Calculated properties

We ran DFT-LDA on MoSeTe (P6_3mc, No. 186) and found that its theoretical minimum direct energy gap is 1.319 eV.
We ran HSE06 hybrid DFT on Ba2ZrTiO6 (I4mm) (on the lattice of Pb2ZrTiO6) and found that its theoretical minimum direct energy gap is 3.918 eV.
We ran DFT (PBEsol) on ilmenite-type TiZnO3 ((11-20) plane strained biaxially by -1.2%) and found that its theoretical minimum direct energy gap is 3.099 eV. Experimentally, unstrained TiZnO3 (R-3) has a band gap of 3.1 eV.
We ran r2SCAN meta-GGA on GeSnO4 (P321, No. 150) and found that its theoretical minimum direct energy gap is 2.921 eV.
We ran vdW-DF on cotunnite-type SnCl2 ((100) plane strained biaxially by +3%) and found that its theoretical minimum direct energy gap is 3.304 eV. In the lab, unstrained SnCl2 (Pnma) shows a band gap of 3.9 eV.
When AlGa3In2As6 (Cm, No. 8) ((001) plane strained biaxially by +1%) is calculated with PBE+D3(BJ), the theoretical minimum direct energy gap is 0.243 eV.
We ran LAK on SnMgSi2O7 (C2, No. 5) (applied [001]–[010] shear of +2.25%) and found that its theoretical minimum direct energy gap is 4.130 eV.
We ran DFT (PBEsol) on Al4Ga4P7Sb (Pm, No. 6) and found that its theoretical minimum direct energy gap is 0.444 eV.
When GeC2O6 (C222, No. 21) is calculated with HSE06 hybrid DFT, the theoretical minimum direct energy gap is 6.084 eV.
We ran HSE06 hybrid DFT on HfTiO4 (P21212) (+1.5% shear strain between [100] and [010]) and found that its theoretical minimum direct energy gap is 4.297 eV.
When PbCdSSe (Pmm2, No. 25) is calculated with r²SCANh, the theoretical minimum direct energy gap is 2.054 eV.
When NbTaO5 (C2/m, No. 12) (under 6 GPa) is calculated with vdW-DF, the theoretical minimum direct energy gap is 2.200 eV.